Relaxed structures from a DFT study of these cases:
- a C dangling bond (backed by three Si) with Al in place of the C near the interface of SiO2 on the polar faces of 4H-SiC
- a C dangling bond (backed by three Si) near the interface of SiO2 on the polar faces of 4H-SiC

They can include metastable forms and reference structures, such as a clean host or a free molecule. Learned potentials proposed many of the starting structures, and made any amorphous part.

A periodic cell (AlC90H7O63Si120, charge +1, net moment 1 μB), relaxed in r2SCAN:
281
Lattice="11.0972 0 0 -0.4268 11.089 0 -0.8096 0.6209 25.9901" pbc="T T T"
C 4.1 4.679 0.505
C 4.916 1.651 0.628
C 3.142 7.655 0.631
C 10.799 0.082 0.746
C 7.914 1.033 0.734
C 1.005 5.164 0.697
C 6.152 6.875 0.687
C 8.255 9.02 0.695
C 10.001 3.012 0.752
C 7.037 3.894 0.77
C 9.182 6.054 0.809
C 0.18 8.253 0.788
C 5.264 9.828 0.775
C 2.254 10.678 0.755
Si 3.645 2.947 1.238
Si 2.76 5.86 1.166
Si 0.701 3.294 1.329
Si 5.765 5.148 1.308
Si 4.861 8.096 1.336
Si 1.862 8.868 1.345
Si 7.003 10.315 1.27
Si 1.338 0.776 1.434
Si 6.578 2.186 1.355
Si 8.753 4.298 1.383
Si -0.21 6.523 1.417
Si 7.848 7.32 1.351
Si 9.966 9.47 1.373
Si 3.999 11.072 1.361
Si 9.595 1.339 1.485
C 2.747 5.833 3.108
C 6.587 2.148 3.232
C 3.622 2.896 3.165
C 0.632 3.57 3.227
C 8.741 4.342 3.249
C 5.733 5.109 3.194
C 7.872 7.309 3.226
C 4.871 8.069 3.212
C 1.896 8.809 3.224
C 7.022 10.304 3.185
C 4.022 11.039 3.234
C 1.45 0.652 3.297
C 9.594 1.375 3.32
C -0.214 6.546 3.263
C 9.994 9.505 3.25
Si 5.311 3.384 3.849
Si 2.333 4.112 3.815
Si 4.447 6.337 3.822
Si 1.497 7.066 3.84
Si 6.587 8.563 3.837
Si 6.162 0.424 3.861
Si 3.173 1.173 3.863
Si 0.2 1.883 3.939
Si 8.296 2.621 3.888
Si 10.46 4.813 3.866
Si 7.445 5.585 3.855
Si 9.583 7.786 3.878
Si 3.599 9.307 3.864
Si 0.609 10.014 3.891
Si 8.718 10.737 3.896
C 5.313 3.376 5.745
C 2.341 4.118 5.726
C 7.445 5.586 5.741
C 4.452 6.335 5.723
C 1.494 7.066 5.735
C 6.589 8.556 5.733
C 6.167 0.41 5.751
C 3.18 1.168 5.761
C 0.192 1.889 5.805
C 8.295 2.622 5.766
C 10.448 4.835 5.751
C 9.587 7.794 5.759
C 3.605 9.299 5.755
C 0.617 10.017 5.78
C 8.722 10.744 5.775
Si 1.477 0.66 6.41
Si 9.574 1.385 6.394
Si 6.585 2.131 6.382
Si 3.611 2.888 6.389
Si 0.639 3.62 6.385
Si 8.732 4.351 6.37
Si 5.731 5.105 6.364
Si 2.761 5.836 6.381
Si -0.214 6.565 6.366
Si 7.866 7.318 6.364
Si 4.883 8.06 6.372
Si 1.906 8.789 6.393
Si 10.008 9.52 6.402
Si 7.013 10.27 6.398
Si 4.034 11.021 6.394
C 8.734 4.352 8.247
C 5.729 5.108 8.245
C -0.21 6.574 8.243
C 7.864 7.327 8.238
C 1.479 0.664 8.296
C 9.576 1.385 8.263
C 6.582 2.122 8.262
C 3.614 2.882 8.287
C 0.646 3.623 8.261
C 2.76 5.837 8.279
C 4.887 8.059 8.266
C 1.909 8.79 8.281
C 10.01 9.528 8.284
C 7.014 10.274 8.288
C 4.035 11.016 8.289
Si 6.995 3.854 8.843
Si 9.165 6.109 8.832
Si 7.874 0.912 8.924
Si 4.883 1.647 8.944
Si 1.911 2.396 8.931
Si 10.041 3.101 8.857
Si 4.035 4.604 8.923
Si 1.055 5.341 8.916
Si 6.166 6.827 8.894
Si 3.19 7.56 8.922
Si 0.199 8.294 8.906
Si 8.297 9.04 8.91
Si 5.309 9.779 8.928
Si 2.332 10.517 8.923
Si -0.664 11.26 8.915
C 10.054 3.092 10.719
C 6.988 3.845 10.694
C 9.165 6.116 10.681
C 7.88 0.918 10.833
C 1.91 2.405 10.838
C 4.041 4.606 10.831
C 1.055 5.339 10.827
C 6.169 6.826 10.793
C 3.196 7.563 10.829
C 0.196 8.291 10.797
C 8.298 9.041 10.806
C 5.312 9.779 10.833
C 2.33 10.52 10.812
C -0.665 11.27 10.807
C 4.883 1.647 10.873
Si 8.735 4.351 11.115
Si 1.475 0.671 11.421
Si 5.774 5.089 11.401
Si -0.255 6.557 11.409
Si 7.885 7.296 11.401
Si 1.899 8.794 11.43
Si 10.017 9.538 11.408
Si 9.59 1.422 11.462
Si 6.609 2.16 11.46
Si 3.604 2.898 11.508
Si 0.607 3.618 11.467
Si 2.768 5.84 11.466
Si 4.905 8.056 11.474
Si 7.023 10.275 11.452
Si 4.025 10.994 11.488
C 8.743 4.337 12.84
C 1.481 0.674 13.281
C 5.819 5.077 13.285
C -0.281 6.531 13.313
C 7.904 7.268 13.3
C 1.882 8.792 13.306
C 10.021 9.555 13.28
C 7.025 10.277 13.342
C 9.588 1.451 13.442
C 6.624 2.174 13.394
C 0.57 3.623 13.426
C 2.787 5.855 13.376
C 4.924 8.05 13.421
C 4.025 10.977 13.413
C 3.588 2.917 13.472
Si 7.64 5.436 13.815
Si 8.359 2.876 13.895
Si 10.199 4.791 13.867
Si 4.559 6.294 13.94
Si 1.425 7.069 13.912
Si 9.601 7.812 13.864
Si 0.623 10.041 13.901
Si 8.734 10.777 13.942
Si 6.175 0.426 13.976
Si 3.17 1.145 13.973
Si 0.229 1.871 14.007
Si 5.352 3.408 13.975
Si 6.667 8.525 13.981
Si 3.561 9.213 14.042
Si 2.254 4.19 14.055
C 8.722 4.404 15.165
H 1.266 7.141 15.36
O 9.545 7.948 15.498
O 6.071 0.442 15.597
O 2.969 1.031 15.608
O 5.513 3.615 15.613
O 4.794 6.155 15.576
O 6.995 8.568 15.618
O 0.681 10.21 15.552
O 8.741 10.527 15.579
O 0.432 1.656 15.674
O 2.011 4.469 15.682
O 3.331 8.94 15.664
Si 8.496 9.015 16.143
Si 1.543 0.546 16.23
H 8.703 4.446 16.251
Si 5.198 4.905 16.538
H 10.414 1.717 17.112
Si 2.417 5.13 17.108
O 2.45 6.744 17.124
Si 3.09 8.242 17.119
Si 6.241 0.757 17.154
O 7.468 1.799 17.328
O 3.896 4.568 17.445
O 6.296 5.264 17.671
O 8.773 8.975 17.714
O 4.909 1.47 17.767
O 4.556 8.178 17.789
O 1.243 11.514 17.836
O 6.097 10.417 17.884
O 10.04 1.538 17.989
O 2.104 9.102 18.081
O 1.516 4.574 18.35
Si 8.625 2.165 18.393
O 8.776 3.786 18.555
Si 5.593 9.067 18.634
O 8.988 6.502 18.727
Si 8.406 8.007 18.945
Si 1.496 10.331 18.94
O 6.794 8.064 19.048
Si 4.593 2.213 19.171
O 3.024 2.599 19.329
Si 5.911 5.041 19.267
O 5.511 3.489 19.46
Si 8.731 5.099 19.498
Si 1.918 3.702 19.656
H 4.867 5.944 19.744
O 0.077 10.032 19.653
O 8.16 1.483 19.792
O 4.863 9.541 19.984
O 7.259 5.237 20.153
O 2.518 10.672 20.176
O 4.997 1.152 20.314
O 0.578 3.021 20.278
O 9.051 8.613 20.289
O 9.841 4.903 20.679
Si 4.072 10.752 20.674
Si -1.002 9.725 20.807
O 2.46 4.678 20.891
Si 8.659 1.177 21.286
Si -0.529 3.607 21.298
O 9.267 11.019 21.315
O 9.523 2.495 21.745
O 1.069 6.744 21.761
Si 1.689 5.316 22.136
O -0.227 9.067 22.081
O 7.351 0.938 22.223
O 4.528 10.642 22.229
O 0.426 4.252 22.578
Si 0.183 7.687 22.761
Si 5.616 11.518 23.066
O 9.951 6.811 23.16
O 2.404 5.402 23.613
O 5.198 1.57 23.804
O 8.815 4.453 24.074
O 1.132 7.915 24.054
O 4.151 3.722 24.211
O 5.043 6.038 24.249
O 2.615 1.619 24.321
O 9.663 2.007 24.28
O 3.902 8.217 24.27
O 6.657 8.255 24.258
O 8.704 10.345 24.318
O 6.155 10.668 24.319
O -0.03 11.303 24.301
Si 9.5 5.906 24.41
O 2.328 10.152 24.358
Al 0.817 3.987 24.59
Si 3.716 5.179 24.648
Si 4.077 2.216 24.738
Si 5.294 7.549 24.812
Si 2.415 8.602 24.786
Si 7.302 9.67 24.836
Si 1.457 11.384 24.905
Si 9.594 11.615 24.88
Si 8.721 3.099 25.043
O -0.098 5.64 25.171
O 7.366 2.143 25.319
O 8.536 6.78 25.341
H 6.251 4.499 25.665
H -0.648 8.855 25.682
H 4.433 10.458 25.672

A periodic cell (AlC90H7O63Si120, charge +1, net moment 1 μB), relaxed in r2SCAN:
281
Lattice="11.0972 0 0 -0.4268 11.089 0 -0.8096 0.6209 25.9901" pbc="T T T"
C 4.158 4.733 0.498
C 3.186 7.644 0.604
C 7.979 1.033 0.709
C 5.007 1.621 0.661
C 0.999 5.307 0.692
C 6.191 6.893 0.676
C 8.269 9.02 0.684
C 10.786 0.041 0.774
C 9.974 3.05 0.78
C 7.044 3.902 0.765
C 9.195 6.066 0.806
C 0.189 8.278 0.799
C 5.309 9.824 0.784
C 2.324 10.521 0.794
Si 3.776 2.996 1.206
Si 2.79 5.873 1.158
Si 6.645 2.178 1.345
Si 0.536 3.611 1.344
Si 5.788 5.179 1.293
Si 7.867 7.329 1.346
Si 4.895 8.093 1.327
Si 7.039 10.319 1.268
Si 1.376 0.566 1.388
Si 8.729 4.332 1.399
Si -0.217 6.581 1.432
Si 1.901 8.788 1.363
Si 9.957 9.454 1.388
Si 4.048 11.041 1.382
Si 9.627 1.346 1.493
C 3.632 2.906 3.134
C 2.764 5.847 3.107
C 6.612 2.15 3.224
C 0.644 3.584 3.213
C 5.749 5.12 3.186
C 7.886 7.318 3.227
C 4.888 8.072 3.208
C 1.912 8.794 3.237
C 7.043 10.311 3.184
C 4.042 11.037 3.242
C 1.466 0.661 3.255
C 9.605 1.381 3.32
C 8.745 4.353 3.26
C -0.21 6.561 3.278
C 10.003 9.504 3.261
Si 3.19 1.182 3.838
Si 5.329 3.392 3.832
Si 2.358 4.127 3.798
Si 4.462 6.343 3.822
Si 6.601 8.569 3.837
Si 6.182 0.429 3.862
Si 0.212 1.884 3.913
Si 8.309 2.629 3.894
Si 10.454 4.837 3.88
Si 7.451 5.597 3.862
Si 1.507 7.063 3.856
Si 9.588 7.792 3.896
Si 3.615 9.302 3.869
Si 0.621 10.01 3.886
Si 8.732 10.742 3.901
C 6.177 0.415 5.748
C 3.188 1.173 5.741
C 5.322 3.378 5.731
C 2.349 4.121 5.711
C 7.452 5.593 5.745
C 4.462 6.34 5.721
C 1.501 7.067 5.743
C 6.598 8.562 5.732
C 0.206 1.894 5.782
C 8.305 2.627 5.766
C 10.456 4.839 5.754
C 9.593 7.798 5.771
C 3.615 9.3 5.756
C 0.627 10.024 5.772
C 8.731 10.75 5.776
Si 1.488 0.666 6.401
Si 9.585 1.391 6.39
Si 6.592 2.135 6.38
Si 3.619 2.89 6.379
Si 0.65 3.623 6.379
Si 8.736 4.356 6.374
Si 5.737 5.108 6.362
Si 2.77 5.838 6.381
Si -0.207 6.571 6.374
Si 7.871 7.324 6.37
Si 4.892 8.063 6.375
Si 1.915 8.793 6.393
Si 10.016 9.526 6.405
Si 7.021 10.274 6.4
Si 4.042 11.025 6.388
C 8.738 4.355 8.246
C 5.732 5.109 8.242
C -0.207 6.576 8.246
C 7.867 7.33 8.241
C 1.484 0.668 8.287
C 9.583 1.389 8.257
C 6.586 2.125 8.258
C 3.618 2.884 8.277
C 0.651 3.625 8.254
C 2.765 5.837 8.276
C 4.891 8.061 8.265
C 1.912 8.793 8.278
C 10.015 9.532 8.283
C 7.019 10.278 8.287
C 4.038 11.02 8.282
Si 6.998 3.856 8.842
Si 9.167 6.112 8.834
Si 7.878 0.916 8.921
Si 4.886 1.65 8.941
Si 1.915 2.398 8.927
Si 10.045 3.104 8.855
Si 4.039 4.605 8.921
Si 1.058 5.343 8.916
Si 6.168 6.829 8.896
Si 3.193 7.562 8.921
Si 0.202 8.297 8.907
Si 8.3 9.044 8.912
Si 5.312 9.782 8.927
Si 2.336 10.521 8.919
Si -0.659 11.263 8.913
C 10.053 3.093 10.715
C 6.987 3.847 10.692
C 9.164 6.117 10.681
C 7.88 0.92 10.829
C 1.91 2.407 10.831
C 4.04 4.606 10.827
C 1.054 5.34 10.823
C 6.167 6.827 10.791
C 3.194 7.564 10.825
C 0.195 8.292 10.794
C 8.297 9.043 10.804
C 5.311 9.781 10.83
C 2.328 10.522 10.805
C -0.666 11.272 10.802
C 4.882 1.648 10.869
Si 8.734 4.352 11.114
Si 1.474 0.673 11.418
Si 5.773 5.09 11.401
Si -0.256 6.558 11.408
Si 7.883 7.297 11.401
Si 1.897 8.796 11.427
Si 10.015 9.54 11.407
Si 9.589 1.423 11.462
Si 6.607 2.162 11.459
Si 3.602 2.898 11.507
Si 0.606 3.619 11.465
Si 2.766 5.84 11.465
Si 4.902 8.057 11.475
Si 7.021 10.277 11.452
Si 4.022 10.995 11.487
C 8.738 4.336 12.838
C 1.475 0.675 13.275
C 5.814 5.077 13.283
C -0.286 6.531 13.309
C 7.9 7.268 13.297
C 1.876 8.793 13.3
C 10.015 9.556 13.276
C 7.019 10.277 13.341
C 9.583 1.449 13.439
C 6.618 2.174 13.391
C 0.564 3.622 13.418
C 2.781 5.854 13.371
C 4.917 8.05 13.419
C 4.018 10.977 13.409
C 3.582 2.917 13.468
Si 7.635 5.435 13.814
Si 8.354 2.876 13.895
Si 10.195 4.79 13.866
Si 4.551 6.293 13.939
Si 1.419 7.07 13.908
Si 9.596 7.812 13.862
Si 0.617 10.042 13.897
Si 8.728 10.775 13.943
Si 6.166 0.426 13.976
Si 3.162 1.145 13.972
Si 0.223 1.871 14.005
Si 5.345 3.408 13.974
Si 6.66 8.524 13.979
Si 3.551 9.212 14.043
Si 2.244 4.19 14.055
C 8.718 4.403 15.163
H 1.257 7.145 15.354
O 9.538 7.947 15.494
O 0.671 10.211 15.544
O 6.046 0.446 15.593
O 2.956 1.03 15.605
O 5.5 3.612 15.61
O 4.78 6.151 15.571
O 6.987 8.564 15.613
O 8.733 10.521 15.578
O 0.42 1.656 15.669
O 1.986 4.469 15.675
O 3.308 8.935 15.66
Si 8.486 9.009 16.145
Si 1.529 0.546 16.229
H 8.699 4.444 16.249
Si 5.171 4.899 16.538
H 10.374 1.709 17.138
Si 2.384 5.117 17.115
O 2.421 6.734 17.114
Si 3.055 8.232 17.116
Si 6.205 0.745 17.157
O 7.424 1.789 17.342
O 3.866 4.554 17.431
O 6.263 5.258 17.672
O 8.755 8.956 17.714
O 4.866 1.437 17.776
O 4.525 8.161 17.775
O 1.22 11.507 17.832
O 6.075 10.396 17.862
O 9.985 1.506 18.001
O 2.064 9.092 18.073
O 1.484 4.564 18.348
Si 8.581 2.16 18.407
O 8.727 3.78 18.529
Si 5.567 9.049 18.614
O 8.951 6.48 18.729
Si 8.378 7.985 18.944
Si 1.451 10.319 18.937
O 6.765 8.049 19.034
Si 4.537 2.201 19.171
O 2.973 2.588 19.318
Si 5.866 5.025 19.266
O 5.469 3.469 19.445
Si 8.688 5.075 19.503
O 0.023 10.048 19.64
Si 1.861 3.692 19.673
H 4.817 5.923 19.738
O 8.112 1.502 19.817
O 4.829 9.533 19.953
O 0.507 2.992 20.24
O 7.212 5.22 20.15
O 2.475 10.643 20.177
O 4.936 1.145 20.326
O 9.017 8.597 20.286
O 9.772 4.858 20.684
Si 4.034 10.73 20.654
Si 10.05 9.72 20.803
O 2.411 4.649 20.902
Si 8.614 1.186 21.308
Si -0.543 3.597 21.329
O 9.187 10.994 21.322
O 9.503 2.467 21.8
O 1.055 6.718 21.776
O -0.242 9.069 22.058
Si 1.636 5.26 22.189
O 4.514 10.59 22.203
O 7.282 0.975 22.252
O 0.396 4.226 22.535
Si 0.201 7.694 22.745
Si 5.547 11.499 23.062
O 9.974 6.852 23.206
O 2.515 5.503 23.541
O 4.971 1.45 23.805
O 1.168 8.029 24.015
O 8.864 4.471 24.084
O 4.123 3.722 24.248
O 6.688 8.284 24.237
O 5.099 6.033 24.258
O 3.957 8.24 24.257
O 2.444 10.235 24.337
O 8.66 10.435 24.295
O 6.113 10.69 24.333
O 9.9 2.09 24.418
Si 9.59 5.909 24.449
O -0.025 11.19 24.362
O 2.359 1.805 24.63
Si 3.713 5.228 24.603
Si 2.471 8.638 24.749
Si 4.048 2.248 24.815
Si 5.341 7.549 24.796
Si 7.289 9.704 24.824
Si 9.606 11.615 24.915
Si 8.801 3.145 25.041
Si 1.447 11.3 24.977
O 7.464 2.131 25.277
O -0.074 5.723 25.256
O 8.529 6.753 25.345
H 6.28 4.521 25.661
H -0.638 8.85 25.693
H 4.468 10.466 25.683
Al 1.212 2.909 25.806

A periodic cell (AlC90H7O63Si120, charge -1, net moment 1 μB), relaxed in r2SCAN:
281
Lattice="11.0972 0 0 -0.4268 11.089 0 -0.8096 0.6209 25.9901" pbc="T T T"
C 4.12 4.702 0.514
C 5.028 1.6 0.642
C 3.171 7.608 0.632
C 0.942 5.379 0.742
C 6.172 6.88 0.703
C 8.264 9.022 0.706
C 10.801 0.071 0.772
C 7.972 1.034 0.752
C 9.926 3.078 0.798
C 7.012 3.906 0.8
C 9.163 6.076 0.827
C 0.17 8.31 0.815
C 5.309 9.805 0.788
C 2.342 10.488 0.774
Si 3.701 2.908 1.158
Si 2.752 5.845 1.169
Si 1.452 0.641 1.303
Si 0.554 3.619 1.34
Si 5.745 5.16 1.305
Si 4.875 8.081 1.33
Si 1.899 8.795 1.35
Si 7.032 10.323 1.271
Si 6.624 2.174 1.358
Si 8.705 4.33 1.406
Si -0.246 6.615 1.438
Si 7.847 7.332 1.36
Si 9.961 9.496 1.386
Si 4.04 11.036 1.353
Si 9.641 1.367 1.489
C 3.623 2.899 3.141
C 2.748 5.843 3.129
C 1.467 0.669 3.238
C 6.597 2.156 3.247
C 5.728 5.122 3.208
C 7.871 7.326 3.246
C 4.875 8.073 3.22
C 1.901 8.798 3.241
C 7.032 10.315 3.197
C 4.035 11.037 3.239
C 9.601 1.392 3.33
C 0.608 3.618 3.257
C 8.726 4.365 3.28
C -0.233 6.58 3.296
C 9.993 9.521 3.27
Si 3.176 1.186 3.822
Si 5.302 3.39 3.829
Si 2.336 4.117 3.789
Si 4.442 6.342 3.823
Si 1.491 7.069 3.849
Si 6.586 8.576 3.837
Si 6.167 0.434 3.856
Si 0.218 1.9 3.894
Si 8.3 2.637 3.891
Si 10.443 4.846 3.885
Si 7.433 5.601 3.864
Si 9.577 7.809 3.896
Si 3.602 9.31 3.858
Si 0.619 10.036 3.862
Si 8.726 10.757 3.895
C 3.182 1.176 5.748
C 5.312 3.385 5.745
C 2.341 4.125 5.724
C 4.45 6.347 5.735
C 6.586 8.569 5.743
C 6.168 0.421 5.757
C 0.2 1.9 5.786
C 8.297 2.635 5.777
C 10.439 4.855 5.776
C 7.439 5.601 5.759
C 1.489 7.073 5.753
C 9.58 7.811 5.782
C 3.605 9.306 5.761
C 0.619 10.031 5.773
C 8.721 10.759 5.783
Si 1.481 0.672 6.39
Si 9.581 1.4 6.381
Si 6.584 2.143 6.374
Si 3.61 2.894 6.373
Si 0.639 3.63 6.37
Si 8.727 4.365 6.374
Si 5.725 5.113 6.361
Si 2.758 5.842 6.375
Si -0.22 6.58 6.373
Si 7.861 7.332 6.368
Si 4.88 8.07 6.37
Si 1.903 8.801 6.383
Si 10.01 9.537 6.396
Si 7.013 10.283 6.394
Si 4.032 11.032 6.381
C 7.86 7.338 8.249
C 1.478 0.675 8.292
C 9.577 1.397 8.262
C 6.58 2.132 8.265
C 3.612 2.889 8.286
C 0.643 3.632 8.26
C 8.729 4.362 8.259
C 5.724 5.116 8.252
C 2.757 5.844 8.284
C -0.214 6.586 8.256
C 4.884 8.069 8.272
C 1.905 8.801 8.284
C 10.01 9.541 8.289
C 7.013 10.285 8.293
C 4.032 11.026 8.288
Si 6.991 3.863 8.842
Si 9.161 6.119 8.834
Si 7.874 0.923 8.916
Si 4.881 1.657 8.937
Si 1.909 2.405 8.922
Si 10.039 3.111 8.853
Si 4.031 4.612 8.918
Si 1.051 5.349 8.912
Si 6.162 6.836 8.893
Si 3.186 7.569 8.917
Si 0.197 8.306 8.904
Si 8.296 9.052 8.908
Si 5.306 9.79 8.922
Si 2.33 10.528 8.915
Si -0.664 11.272 8.909
C 10.05 3.1 10.72
C 6.983 3.853 10.698
C 9.16 6.124 10.687
C 7.878 0.927 10.834
C 1.906 2.413 10.837
C 4.036 4.613 10.833
C 1.05 5.347 10.829
C 6.164 6.834 10.796
C 3.191 7.572 10.83
C 0.192 8.3 10.801
C 8.295 9.05 10.808
C 5.308 9.789 10.834
C 2.326 10.528 10.81
C -0.668 11.279 10.808
C 4.879 1.655 10.874
Si 8.731 4.359 11.112
Si 1.472 0.68 11.417
Si 5.769 5.096 11.398
Si -0.259 6.566 11.406
Si 7.88 7.304 11.398
Si 1.895 8.804 11.426
Si 10.013 9.548 11.406
Si 7.019 10.284 11.448
Si 9.587 1.43 11.459
Si 6.604 2.168 11.457
Si 3.6 2.905 11.505
Si 0.603 3.626 11.463
Si 2.763 5.848 11.462
Si 4.9 8.065 11.47
Si 4.02 11.003 11.484
C 8.738 4.342 12.839
C 1.476 0.681 13.278
C 5.814 5.084 13.284
C -0.286 6.538 13.313
C 7.899 7.275 13.3
C 1.877 8.8 13.305
C 10.015 9.563 13.28
C 7.02 10.284 13.342
C 9.584 1.456 13.445
C 6.619 2.18 13.396
C 0.564 3.63 13.424
C 2.782 5.862 13.374
C 4.918 8.058 13.419
C 4.019 10.984 13.411
C 3.582 2.924 13.474
Si 7.635 5.442 13.813
Si 8.354 2.883 13.896
Si 10.194 4.797 13.866
Si 4.553 6.302 13.936
Si 1.42 7.077 13.91
Si 9.595 7.819 13.862
Si 0.617 10.049 13.899
Si 8.728 10.782 13.944
Si 6.168 0.431 13.976
Si 3.163 1.15 13.974
Si 0.226 1.877 14.006
Si 5.347 3.415 13.974
Si 6.661 8.531 13.977
Si 3.556 9.22 14.042
Si 2.247 4.198 14.055
C 8.717 4.411 15.165
H 1.26 7.152 15.357
O 9.537 7.952 15.496
O 0.672 10.215 15.549
O 6.056 0.437 15.594
O 2.96 1.03 15.608
O 5.509 3.624 15.61
O 4.791 6.165 15.569
O 6.987 8.569 15.614
O 8.733 10.525 15.58
O 0.433 1.663 15.67
O 1.995 4.48 15.676
O 3.326 8.946 15.662
Si 8.486 9.013 16.147
Si 1.535 0.547 16.237
H 8.697 4.452 16.251
Si 5.187 4.914 16.535
H 10.4 1.756 17.092
Si 2.4 5.131 17.113
O 2.443 6.749 17.11
Si 3.086 8.243 17.12
Si 6.222 0.748 17.156
O 7.446 1.787 17.326
O 3.882 4.57 17.426
O 6.279 5.279 17.665
O 8.756 8.961 17.715
O 4.883 1.45 17.759
O 4.554 8.169 17.78
O 1.231 11.503 17.839
O 6.086 10.403 17.872
O 10.015 1.529 17.951
O 2.106 9.107 18.078
O 1.503 4.58 18.341
Si 8.609 2.154 18.391
O 8.729 3.776 18.521
Si 5.581 9.062 18.638
O 8.955 6.481 18.707
Si 8.394 7.987 18.95
Si 1.484 10.323 18.953
O 6.781 8.063 19.053
Si 4.558 2.209 19.16
O 2.998 2.604 19.291
Si 5.89 5.033 19.262
O 5.498 3.476 19.418
Si 8.711 5.075 19.494
O 0.067 10.003 19.646
Si 1.887 3.706 19.67
H 4.837 5.926 19.736
O 8.167 1.453 19.781
O 4.836 9.545 19.97
O 7.235 5.228 20.142
O 0.532 2.996 20.204
O 2.504 10.669 20.184
O 4.97 1.154 20.303
O 9.048 8.588 20.284
O 9.81 4.866 20.65
Si 4.061 10.755 20.686
Si -0.997 9.688 20.825
O 2.439 4.658 20.887
Si 8.678 1.163 21.285
Si -0.508 3.602 21.309
O 9.271 10.991 21.301
O 9.529 2.474 21.732
O 1.038 6.689 21.766
O -0.22 9.021 22.075
O 7.358 0.913 22.2
Si 1.664 5.252 22.196
O 4.544 10.639 22.224
O 0.425 4.212 22.505
Si 0.184 7.631 22.776
Si 5.63 11.522 23.07
O 9.934 6.81 23.201
O 2.557 5.515 23.513
O 5.212 1.596 23.76
O 8.841 4.463 24.096
O 1.142 7.906 24.05
O 4.119 3.705 24.249
O 9.711 2.019 24.331
O 5.107 5.997 24.296
O 3.931 8.173 24.277
O 6.661 8.273 24.259
O 2.369 10.101 24.318
O 8.703 10.366 24.323
O 6.161 10.683 24.327
O -0.009 11.232 24.343
O 2.657 1.552 24.384
Si 9.551 5.903 24.486
Si 3.705 5.191 24.632
Si 4.117 2.201 24.767
Si 5.326 7.518 24.826
Si 2.437 8.554 24.78
Si 7.311 9.678 24.847
Si 1.493 11.297 24.937
Si 9.618 11.617 24.912
Si 8.757 3.134 25.065
O 7.394 2.159 25.33
O -0.128 5.789 25.297
O 8.47 6.75 25.357
H 6.25 4.516 25.696
H -0.66 8.872 25.71
H 4.463 10.437 25.685
Al 1.05 3.059 25.826
